DFT results

Task: estimate the hybrid DFT (HSE06) result for Mg2CrTi3S8 in R-3m.
Answer: theoretical band gap 1.15 eV

Task: estimate the DFT (r2SCAN) result for SnAlPd4Y2 in P-3m1, no. 164.
Answer: absorption of a small sphere in water (400 to 700 nm) 27 μm²/μm³ and absorption of a small sphere in water (700 to 1350 nm) 5.0 μm²/μm³

Task: estimate the DFT (r2SCAN) result for Ga2Pd3Mg in P-3m1, no. 164.
Answer: shear modulus 35.6 GPa, Young's modulus 98.5 GPa, Poisson ratio 0.38, density 9.04 g/cm³, hydrostatic bulk modulus 139 GPa and universal anisotropy index 3.1

Q: What does DFT (r2SCAN) give for Cu3BiO6 in Cmmm, no. 65 (remark: metallic, and in good metals electrons carry most of the heat)?
A: The bulk over shear modulus is 2.70, the longitudinal sound speed is 5.78 km/s, the transverse sound speed is 2.88 km/s, the mean sound speed is 3.23 km/s, the Debye temperature is 430 K and the minimum lattice thermal conductivity is 1.3 W/(m K).

Q: What does DFT (r2SCAN) give for AlCuHf in P-62m, no. 189?
A: The wavelength (dip in reflectance) is 610 nm and the reflectance (dip in reflectance) is 53 %.

Q: What does DFT (r2SCAN) give for Nb5V5Si6 in Pm?
A: The energy of formation is -0.67 eV per atom.

Q: What does DFT (r2SCAN) give for Zr2Ni4AlSb in P-3m1?
A: The interband ε2 (0.5 eV) is 29, the interband ε2 (0.75 eV) is 23, the interband ε2 (1 eV) is 26, the interband ε2 (1.25 eV) is 18, the interband ε2 (1.5 eV) is 12 and the interband ε2 (2 eV) is 17.

Task: estimate the DFT (r2SCAN) result for CuSr2LiP2 in P-6m2, no. 187.
Answer: volume 21.3 Å³ per atom

Task: estimate the DFT (r2SCAN) result for ZnRhNb6 in I4/mmm, no. 139.
Answer: mean Bader charge (Nb) 0.33 e, mean Bader charge (Rh) -1.50 e and mean Bader charge (Zn) -0.50 e

Q: What does DFT (r2SCAN) give for Ga4ZnPt3Y2 in P-4m2, no. 115?
A: The permittivity at 633 nm (ε1) is -9.0 and the permittivity at 633 nm (ε2) is 13.

Task: estimate the DFT (r2SCAN) result for TiRh2Ir in P4/mmm.
Answer: colour CIELAB (L*) 84, colour CIELAB (a*) 1, colour CIELAB (b*) -3 and colour CIELAB (C*) 3

Q: What does DFT (r2SCAN) give for BiAgTi4 in Cmmm, no. 65?
A: The field gradient Vzz (Ag) is -14.6 ×10²¹ V/m², the field gradient's asymmetry (Ag) is 0.07, the field gradient Vzz (Bi) is -15.7 ×10²¹ V/m², the field gradient's asymmetry (Bi) is 0.02, the quadrupole coupling size (Bi) is 160 MHz and the highest NQR line (Bi) is 26.7 MHz.